Relaxed structures from a DFT study of BH2 adsorbed on Mo(110) precovered with 4.5 N(CH3)2 per nm²

They can include metastable forms and reference structures, such as a clean host or a free molecule. Learned potentials proposed many of the starting structures, and made any amorphous part.

A slab (BC10H32Mo64N5), relaxed in rev-vdW-DF2 with the first 32 atoms held:
112
Lattice="10.9074 0 0 -3.6358 10.2836 0 0 0 25" pbc="T T F"
Mo 0 0 6
Mo 2.727 0 6
Mo 5.454 0 6
Mo 8.181 0 6
Mo -0.909 2.571 6
Mo 1.818 2.571 6
Mo 4.545 2.571 6
Mo 7.272 2.571 6
Mo -1.818 5.142 6
Mo 0.909 5.142 6
Mo 3.636 5.142 6
Mo 6.363 5.142 6
Mo -2.727 7.713 6
Mo 0 7.713 6
Mo 2.727 7.713 6
Mo 5.454 7.713 6
Mo 0.909 1.285 8.226
Mo 3.636 1.285 8.226
Mo 6.363 1.285 8.226
Mo 9.089 1.285 8.226
Mo 0 3.856 8.226
Mo 2.727 3.856 8.226
Mo 5.454 3.856 8.226
Mo 8.181 3.856 8.226
Mo -0.909 6.427 8.226
Mo 1.818 6.427 8.226
Mo 4.545 6.427 8.226
Mo 7.272 6.427 8.226
Mo -1.818 8.998 8.226
Mo 0.909 8.998 8.226
Mo 3.636 8.998 8.226
Mo 6.363 8.998 8.226
Mo 5.465 0.019 10.403
Mo 1.795 2.577 10.449
Mo 4.557 2.576 10.442
Mo -2.706 7.696 10.434
Mo 5.48 7.699 10.444
Mo 0.008 0.002 10.485
Mo 2.714 0.007 10.475
Mo 8.18 0.009 10.46
Mo -0.904 2.576 10.476
Mo 7.282 2.566 10.463
Mo 6.348 5.144 10.494
Mo 9.083 5.14 10.484
Mo 0.897 5.158 10.47
Mo 3.613 5.157 10.488
Mo -0.017 7.711 10.454
Mo 2.749 7.679 10.484
Mo 3.68 1.291 12.524
Mo 2.664 3.862 12.538
Mo 3.655 8.932 12.535
Mo 6.375 8.939 12.542
Mo 6.361 1.299 12.649
Mo 5.528 3.809 12.554
Mo 0.951 9.002 12.575
Mo 9.018 1.187 12.674
Mo 0.844 1.268 12.697
Mo 0 3.81 12.66
Mo 8.252 3.897 12.676
Mo 1.775 6.441 12.739
Mo 7.214 6.382 12.661
Mo -0.935 6.506 12.657
Mo -1.79 9.075 12.737
Mo 4.463 6.425 12.907
B -0.012 7.949 14.207
H 0.851 8.908 14.416
N 1.59 0.256 14.488
H 3.705 0.882 14.547
N 7.543 1.04 14.457
H 3.283 3.816 14.501
N -1.216 3.961 14.471
N 2.941 5.986 14.542
N 6.003 6.347 14.495
H 4.089 9.174 14.604
H -1.661 6.054 14.672
H 5.661 4.251 14.807
H 6.146 8.426 14.829
H 9.921 1.911 14.999
H 7.465 3.067 15.07
C 2.811 4.642 15.116
C 2.788 0.744 15.179
C 3.845 10.078 15.212
H 6.915 10.08 15.18
C -1.265 5.189 15.258
H -0.33 7.667 15.339
H 2.675 7.93 15.34
C 7.191 2.076 15.444
C -0.816 2.911 15.423
H 1.761 4.399 15.352
C 5.977 5.165 15.353
C 6.201 7.481 15.392
C -2.983 10.231 15.578
H 2.583 1.698 15.7
H 6.104 2.063 15.664
H 0.257 2.995 15.682
H -0.283 5.458 15.684
C 2.715 6.896 15.678
H 2.85 9.939 15.677
H 6.966 4.955 15.797
H 3.142 0.003 15.924
H 7.193 7.431 15.879
H 4.608 10.062 16.021
H 3.39 4.543 16.056
H 8.927 5.091 16.104
H -2.654 9.329 16.127
H 5.265 5.308 16.189
H 1.751 6.668 16.169
H 5.428 7.53 16.184
H 0.609 0.781 16.306
H 7.718 1.893 16.401
H 9.525 3.002 16.37
H 3.511 6.781 16.44

A slab (BC10H32Mo64N5), relaxed in rev-vdW-DF2 with the first 32 atoms held:
112
Lattice="10.9074 0 0 -3.6358 10.2836 0 0 0 25" pbc="T T F"
Mo 0 0 6
Mo 2.727 0 6
Mo 5.454 0 6
Mo 8.181 0 6
Mo -0.909 2.571 6
Mo 1.818 2.571 6
Mo 4.545 2.571 6
Mo 7.272 2.571 6
Mo -1.818 5.142 6
Mo 0.909 5.142 6
Mo 3.636 5.142 6
Mo 6.363 5.142 6
Mo -2.727 7.713 6
Mo 0 7.713 6
Mo 2.727 7.713 6
Mo 5.454 7.713 6
Mo 0.909 1.285 8.226
Mo 3.636 1.285 8.226
Mo 6.363 1.285 8.226
Mo 9.089 1.285 8.226
Mo 0 3.856 8.226
Mo 2.727 3.856 8.226
Mo 5.454 3.856 8.226
Mo 8.181 3.856 8.226
Mo -0.909 6.427 8.226
Mo 1.818 6.427 8.226
Mo 4.545 6.427 8.226
Mo 7.272 6.427 8.226
Mo -1.818 8.998 8.226
Mo 0.909 8.998 8.226
Mo 3.636 8.998 8.226
Mo 6.363 8.998 8.226
Mo -0.016 0.047 10.437
Mo 2.712 0.014 10.444
Mo -0.892 2.553 10.445
Mo 1.836 2.567 10.45
Mo 6.345 5.128 10.439
Mo 5.458 7.687 10.439
Mo 5.442 0.012 10.489
Mo 8.15 0.022 10.5
Mo 7.303 2.526 10.507
Mo 4.545 2.551 10.493
Mo 3.615 5.14 10.466
Mo 9.077 5.145 10.462
Mo 0.917 5.154 10.46
Mo -2.721 7.698 10.46
Mo 0.022 7.702 10.451
Mo 2.735 7.713 10.465
Mo -0.045 3.835 12.51
Mo 5.495 3.869 12.545
Mo -1.825 9.022 12.511
Mo 8.153 3.817 12.553
Mo 4.598 6.427 12.624
Mo 0.944 8.951 12.56
Mo 3.62 8.982 12.601
Mo 6.351 9.002 12.556
Mo 0.921 1.237 12.672
Mo 3.582 1.372 12.661
Mo 2.726 3.927 12.684
Mo -0.921 6.365 12.677
Mo 1.796 6.439 12.677
Mo 7.315 6.447 12.706
Mo 6.312 1.229 12.936
Mo 9.092 1.268 12.93
B 5.777 7.647 14.164
H 6.131 8.874 14.361
N 4.659 1.173 14.518
N -0.153 1.525 14.529
H -0.384 3.673 14.529
N 2.339 5.378 14.501
N -2.173 6.552 14.456
N 7.678 1.046 14.626
H 4.473 5.484 14.681
H -1.975 8.695 14.661
H 3.83 9.18 14.833
H 1.026 9.303 14.752
H 8.617 4.495 14.903
H 4.847 3.23 15.02
H 0.265 5.496 14.983
C 0.066 2.837 15.125
H 7.353 3.08 15.111
H 1.138 3.025 15.3
C 3.548 5.616 15.288
H 5.615 7.284 15.308
C -2.041 7.762 15.265
H 7.263 9.84 15.312
C 0.728 10.24 15.285
C 4.426 2.301 15.436
C 8.56 5.462 15.42
C 4.035 10.096 15.426
C 1.246 5.601 15.465
H -0.347 10.173 15.529
C 0.142 0.589 15.625
C 7.64 2.143 15.605
H 3.343 2.464 15.607
H 3.552 6.625 15.735
H 7.578 5.54 15.927
H 1.311 6.628 15.874
H -1.123 7.719 15.884
H 7.992 7.898 15.932
H 4.995 9.923 15.938
H 1.191 0.707 15.965
H 8.614 2.269 16.105
H -0.463 2.951 16.096
H 3.634 4.877 16.113
H -1.557 5.474 16.199
H 3.247 10.148 16.196
H 1.292 10.212 16.239
H 1.315 4.902 16.324
H 6.896 1.937 16.393
H 4.895 2.12 16.423
H 10.403 0.8 16.5

A slab (BC10H32Mo64N5), relaxed in rev-vdW-DF2 with the first 32 atoms held:
112
Lattice="10.9074 0 0 -3.6358 10.2836 0 0 0 25" pbc="T T F"
Mo 0 0 6
Mo 2.727 0 6
Mo 5.454 0 6
Mo 8.181 0 6
Mo -0.909 2.571 6
Mo 1.818 2.571 6
Mo 4.545 2.571 6
Mo 7.272 2.571 6
Mo -1.818 5.142 6
Mo 0.909 5.142 6
Mo 3.636 5.142 6
Mo 6.363 5.142 6
Mo -2.727 7.713 6
Mo 0 7.713 6
Mo 2.727 7.713 6
Mo 5.454 7.713 6
Mo 0.909 1.285 8.226
Mo 3.636 1.285 8.226
Mo 6.363 1.285 8.226
Mo 9.089 1.285 8.226
Mo 0 3.856 8.226
Mo 2.727 3.856 8.226
Mo 5.454 3.856 8.226
Mo 8.181 3.856 8.226
Mo -0.909 6.427 8.226
Mo 1.818 6.427 8.226
Mo 4.545 6.427 8.226
Mo 7.272 6.427 8.226
Mo -1.818 8.998 8.226
Mo 0.909 8.998 8.226
Mo 3.636 8.998 8.226
Mo 6.363 8.998 8.226
Mo 4.526 2.56 10.403
Mo 3.646 5.136 10.44
Mo 6.384 5.152 10.434
Mo 2.718 7.721 10.439
Mo 1.845 10.274 10.443
Mo 1.795 2.58 10.459
Mo 7.293 2.57 10.478
Mo 9.974 2.588 10.49
Mo -1.8 5.147 10.465
Mo 0.911 5.128 10.46
Mo 5.445 7.727 10.482
Mo -0.024 7.75 10.472
Mo 8.151 7.758 10.493
Mo -3.621 10.262 10.521
Mo -0.895 10.267 10.462
Mo 4.581 10.254 10.496
Mo 0.881 1.273 12.548
Mo 3.634 1.299 12.504
Mo 6.372 1.272 12.532
Mo 1.818 6.457 12.514
Mo 2.737 3.83 12.634
Mo 5.412 3.848 12.567
Mo -0.949 6.429 12.555
Mo 4.563 6.426 12.557
Mo 7.295 6.418 12.614
Mo 9.101 1.362 12.74
Mo 0.084 3.921 12.702
Mo 8.168 3.854 12.727
Mo 0.94 8.948 12.666
Mo 3.619 9.024 12.681
Mo -1.789 9.034 12.935
Mo 6.319 8.965 12.934
B 6.314 5.035 14.129
H 5.37 4.169 14.401
N 8.454 2.606 14.525
N 1.599 4.038 14.46
N 4.673 8.64 14.525
N -0.119 9.215 14.525
H 3.781 1.095 14.643
H 1.523 6.19 14.623
H 4.281 6.469 14.614
N -3.188 9.062 14.618
H 6.465 1.793 14.77
H 0.133 0.87 14.861
H 1.883 2.002 14.93
H -0.543 3.416 14.985
H 8.079 7.003 15.05
H -0.355 7.196 15.147
C 3.87 0.161 15.244
H 8.563 0.335 15.196
C 1.604 5.267 15.24
H 6.607 5.46 15.222
C 4.309 7.404 15.223
C 7.261 2.32 15.34
C 1.891 2.975 15.431
C 9.429 3.136 15.49
C 0.053 8.146 15.52
C -3.246 10.26 15.463
H 4.92 0.118 15.593
C 7.778 7.931 15.559
C 4.52 9.671 15.557
H 6.811 3.248 15.726
H 3.295 7.511 15.652
H 2.528 5.351 15.844
H 1.124 8.005 15.767
H 3.453 9.806 15.818
H 2.893 3.124 15.882
H 0.736 5.312 15.932
H 1.35 0.14 15.977
H 9.024 4.034 15.997
H 5.008 7.163 16.046
H 6.798 7.773 16.035
H 3.229 0.324 16.134
H 7.52 1.687 16.209
H 6.889 10.169 16.244
H 9.665 2.384 16.271
H 1.15 2.965 16.256
H -2.403 8.128 16.364
H -0.461 8.403 16.467
H 5.046 9.377 16.487

A slab (BC10H32Mo64N5), relaxed in rev-vdW-DF2 with the first 32 atoms held:
112
Lattice="10.9074 0 0 -3.6358 10.2836 0 0 0 25" pbc="T T F"
Mo 0 0 6
Mo 2.727 0 6
Mo 5.454 0 6
Mo 8.181 0 6
Mo -0.909 2.571 6
Mo 1.818 2.571 6
Mo 4.545 2.571 6
Mo 7.272 2.571 6
Mo -1.818 5.142 6
Mo 0.909 5.142 6
Mo 3.636 5.142 6
Mo 6.363 5.142 6
Mo -2.727 7.713 6
Mo 0 7.713 6
Mo 2.727 7.713 6
Mo 5.454 7.713 6
Mo 0.909 1.285 8.226
Mo 3.636 1.285 8.226
Mo 6.363 1.285 8.226
Mo 9.089 1.285 8.226
Mo 0 3.856 8.226
Mo 2.727 3.856 8.226
Mo 5.454 3.856 8.226
Mo 8.181 3.856 8.226
Mo -0.909 6.427 8.226
Mo 1.818 6.427 8.226
Mo 4.545 6.427 8.226
Mo 7.272 6.427 8.226
Mo -1.818 8.998 8.226
Mo 0.909 8.998 8.226
Mo 3.636 8.998 8.226
Mo 6.363 8.998 8.226
Mo 2.705 -0.001 10.449
Mo 8.168 0.02 10.446
Mo 10.873 0.016 10.438
Mo 6.341 5.151 10.43
Mo 5.471 7.705 10.441
Mo 5.438 0.011 10.474
Mo 4.553 2.549 10.47
Mo 7.305 2.544 10.469
Mo -0.887 2.567 10.452
Mo 1.836 2.569 10.455
Mo 0.876 5.173 10.511
Mo 3.607 5.18 10.467
Mo 9.074 5.157 10.478
Mo -2.702 7.684 10.475
Mo 0.035 7.672 10.506
Mo 2.744 7.697 10.456
Mo 8.214 3.836 12.524
Mo 5.436 3.878 12.514
Mo -1.783 9.021 12.536
Mo 0.889 8.985 12.546
Mo 3.62 8.989 12.522
Mo 6.364 9.021 12.524
Mo 0.949 1.289 12.622
Mo 0.013 3.883 12.594
Mo 2.703 3.884 12.596
Mo 7.238 6.5 12.648
Mo 6.377 1.227 12.681
Mo 3.696 1.35 12.738
Mo 4.561 6.383 12.672
Mo 9.074 1.305 12.836
Mo -0.965 6.387 12.952
Mo 1.822 6.441 12.962
B 1.967 2.363 14.207
H 1.086 1.46 14.49
N 5.162 1.455 14.457
N 8.258 6.426 14.537
N 3.452 6.62 14.522
H 5.313 3.607 14.641
N 0.402 6.346 14.641
H 3.601 8.79 14.671
N 9.319 1.165 14.833
H 7.957 4.316 14.789
H 0.524 4.226 14.909
H 5.844 9.349 14.853
H 1.542 9.678 14.91
H -0.003 8.395 15.039
H -2.533 8.526 14.951
H 3.326 4.585 15.126
C 5.302 2.674 15.249
H 9.477 3.211 15.235
H 2.292 2.81 15.286
C 7.872 5.268 15.348
C 3.718 7.851 15.264
C 5.154 0.359 15.432
C 8.026 7.585 15.412
C 0.401 5.152 15.494
C 3.655 5.555 15.516
C 5.924 10.214 15.536
C 0.293 7.478 15.571
H 6.947 7.689 15.628
H 6.815 5.355 15.665
H 4.747 7.834 15.662
C 9.495 2.259 15.766
H 6.247 2.658 15.826
H 4.722 5.484 15.803
H 4.454 2.796 15.951
H 6.945 10.21 15.973
H 4.249 0.405 16.069
H 6.048 0.404 16.089
H -0.533 5.095 16.073
H 1.241 7.648 16.103
H 3.036 7.976 16.127
H 1.233 5.169 16.218
H -0.44 2.174 16.295
H 8.486 5.172 16.267
H -0.469 7.273 16.34
H 3.09 5.776 16.443
H -2.371 7.463 16.387
H 5.199 10.06 16.365
H 8.694 2.256 16.537

A slab (C10H30Mo64N5), relaxed in rev-vdW-DF2 with the first 32 atoms held:
109
Lattice="10.9074 0 0 -3.6358 10.2836 0 0 0 25" pbc="T T F"
Mo 0 0 6
Mo 2.727 0 6
Mo 5.454 0 6
Mo 8.181 0 6
Mo -0.909 2.571 6
Mo 1.818 2.571 6
Mo 4.545 2.571 6
Mo 7.272 2.571 6
Mo -1.818 5.142 6
Mo 0.909 5.142 6
Mo 3.636 5.142 6
Mo 6.363 5.142 6
Mo -2.727 7.713 6
Mo 0 7.713 6
Mo 2.727 7.713 6
Mo 5.454 7.713 6
Mo 0.909 1.285 8.226
Mo 3.636 1.285 8.226
Mo 6.363 1.285 8.226
Mo 9.089 1.285 8.226
Mo 0 3.856 8.226
Mo 2.727 3.856 8.226
Mo 5.454 3.856 8.226
Mo 8.181 3.856 8.226
Mo -0.909 6.427 8.226
Mo 1.818 6.427 8.226
Mo 4.545 6.427 8.226
Mo 7.272 6.427 8.226
Mo -1.818 8.998 8.226
Mo 0.909 8.998 8.226
Mo 3.636 8.998 8.226
Mo 6.363 8.998 8.226
Mo 4.562 2.571 10.447
Mo -2.707 7.709 10.417
Mo 1.812 10.278 10.435
Mo 0.007 0.011 10.485
Mo 2.713 0.013 10.473
Mo 8.177 0.012 10.463
Mo -0.903 2.58 10.479
Mo 1.802 2.575 10.461
Mo 7.279 2.559 10.458
Mo 0.901 5.149 10.457
Mo 9.084 5.143 10.48
Mo 3.619 5.154 10.484
Mo 6.35 5.15 10.495
Mo -0.007 7.722 10.457
Mo 2.752 7.68 10.473
Mo 5.479 7.7 10.453
Mo 3.702 1.274 12.546
Mo 2.688 3.849 12.542
Mo 3.635 8.954 12.538
Mo 6.379 8.954 12.527
Mo 5.531 3.812 12.554
Mo -0.951 6.518 12.565
Mo 0.938 8.988 12.555
Mo 9.032 1.212 12.684
Mo 0.848 1.29 12.697
Mo 6.366 1.308 12.672
Mo 0.008 3.819 12.665
Mo 8.263 3.923 12.682
Mo 1.797 6.436 12.671
Mo 7.215 6.394 12.668
Mo -1.776 9.077 12.709
Mo 4.481 6.447 12.887
N 1.603 0.2 14.474
N 7.585 1.056 14.468
N -1.188 4.158 14.468
N 2.882 6.098 14.516
N 6.009 6.347 14.496
H 3.743 0.701 14.556
H 3.302 3.962 14.575
H -1.509 6.323 14.569
H 4.106 9.186 14.617
H 5.695 4.25 14.819
H 6.14 8.429 14.833
H 9.874 2.14 15.119
H 7.498 3.083 15.072
H 2.329 8.055 15.114
H 6.882 10.157 15.112
C 2.817 0.617 15.187
C 2.822 4.787 15.172
C -1.143 5.444 15.17
C 3.896 10.095 15.23
H 1.786 4.509 15.431
C 6.025 5.164 15.355
C 6.178 7.484 15.396
C 0.611 0.001 15.543
C 7.241 2.092 15.457
C -0.844 3.154 15.494
H -0.138 5.669 15.569
C 2.528 7.075 15.561
H 2.665 1.575 15.721
H 6.159 2.071 15.695
H 2.916 9.972 15.728
H 0.224 3.222 15.777
H 7.033 4.964 15.761
H 7.153 7.435 15.917
H -0.516 10.131 15.929
H -1.851 5.452 16.028
H 4.682 10.076 16.016
H 3.413 4.772 16.109
H 1.61 6.759 16.094
H 0.58 0.88 16.215
H 5.342 5.3 16.216
H 5.38 7.527 16.165
H -2.767 9.404 16.161
H 3.332 7.167 16.319
H 7.789 1.921 16.404
H 9.473 3.32 16.416
